Calculated properties

HSE run on Cu(NH3)2CO3 (P2_1/c) finished: largest magnitude of the magnetisation integrated over one Cu-centred atomic sphere = 0.71 μ_B
HSE run on MgNiGa4O8 (R3m) finished: largest magnitude of the magnetisation integrated over one Ni-centred atomic sphere = 1.70 μ_B
HSE run on Ba2NiTeO6 (R-3m) finished: largest magnitude of the magnetisation integrated over one Ni-centred atomic sphere = 1.70 μ_B
HSE run on TlRu(SO4)2 (C2/m) finished: largest magnitude of the magnetisation integrated over one Ru-centred atomic sphere = 0.65 μ_B
HSE run on Ca2NbMoO6 (C2/m) finished: largest magnitude of the magnetisation integrated over one Mo-centred atomic sphere = 1.60 μ_B
HSE run on Tl2NbBr2Cl4 (C2/m) finished: largest magnitude of the magnetisation integrated over one Nb-centred atomic sphere = 0.62 μ_B
HSE run on CsAgIrCl6 (P312) finished: largest magnitude of the magnetisation integrated over one Ir-centred atomic sphere = 0.56 μ_B
HSE run on Cs2ZnMnCl6 (Fm-3m) finished: largest magnitude of the magnetisation integrated over one Mn-centred atomic sphere = 4.50 μ_B